First-principles data

r2SCAN meta-GGA predicts that C40 titanium disilicide [P6222] has an avg. Bader charge (Ti) of 1.27 e and an avg. Bader charge (Si) of -0.63 e.

r2SCAN meta-GGA gives orthorhombic MoErC2 [Pnma] an avg. Bader charge (Er) of 1.76 e, an avg. Bader charge (Mo) of 1.42 e and an avg. Bader charge (C) of -1.59 e.

r2SCAN meta-GGA gives orthorhombic Sn5Co3La2 [Ibam] an avg. Bader charge (La) of 1.47 e, an avg. Bader charge (Co) of -0.43 e and an avg. Bader charge (Sn) of -0.33 e.

r2SCAN meta-GGA predicts that ZrCo2Ge2 [I4/mmm] has an avg. Bader charge (Zr) of 1.66 e, an avg. Bader charge (Co) of -0.29 e and an avg. Bader charge (Ge) of -0.54 e.

r2SCAN meta-GGA gives orthorhombic Na3AlF6 (trisodium hexafluoroaluminate) [Immm] an avg. Bader charge (Na) of 0.92 e, an avg. Bader charge (Al) of 2.63 e and an avg. Bader charge (F) of -0.90 e.

r²SCAN+U predicts that monoclinic Ni2ZnAgF8 [C2/m] has an avg. Bader charge (Ag) of 1.28 e, an avg. Bader charge (Zn) of 1.54 e, an avg. Bader charge (Ni) of 1.52 e and an avg. Bader charge (F) of -0.73 e.

r2SCAN meta-GGA gives orthorhombic GaZr [Cmcm] an avg. Bader charge (Zr) of 1.36 e and an avg. Bader charge (Ga) of -1.36 e.

r2SCAN meta-GGA predicts that monoclinic Au3V4Nb2C3 [C2/c] has an avg. Bader charge (Nb) of 1.56 e, an avg. Bader charge (V) of 1.34 e, an avg. Bader charge (Au) of -0.95 e and an avg. Bader charge (C) of -1.87 e.

r2SCAN meta-GGA predicts that tetragonal In2Sc [I41/amd] has an avg. Bader charge (Sc) of 1.35 e and an avg. Bader charge (In) of -0.68 e.

r2SCAN meta-GGA gives hexagonal SnAgZr [P63mc] an avg. Bader charge (Zr) of 1.25 e, an avg. Bader charge (Ag) of -0.68 e and an avg. Bader charge (Sn) of -0.57 e.

r2SCAN meta-GGA predicts that orthorhombic AmMnSe3 [Cmcm] has an avg. Bader charge (Mn) of 1.18 e, an avg. Bader charge (Am) of 1.58 e and an avg. Bader charge (Se) of -0.92 e.

r²SCAN+U gives monoclinic MnO5P [C2/c] an avg. Bader charge (Mn) of 2.12 e, an avg. Bader charge (P) of 3.89 e and an avg. Bader charge (O) of -1.20 e.